When NaBa2Bi3 [I4mm] is calculated with r²SCAN+rVV10, the E$_{form}$ is -0.77 eV/atom.